Simulation summary

Task: estimate the PBEsol ΔSCF on r2SCAN+rVV10 geometries result for a surface Zn atom (bonded to 4 O; 1.3 Å below the adsorbate-free surface's top heavy atom; one of 3 alike) beside reacted HCOOH (split into OH (on Zn) and CHO (on O and Zn)) on hydroxylated wurtzite ZnO(0001), with 5.6 bridging OH per nm² (coverage 0.92 per nm²) (remark: the slab has an unscreened polarization field; the slab's own field lowers the top's lines by roughly 0.2 eV against the substrate's; its calibration, in a metal, may not carry over; other products may be lower).
Answer: Zn 2p3/2 BE (vs. E_vac of the adsorbate-free surface, one-point calibration to experiment) 1024.48 eV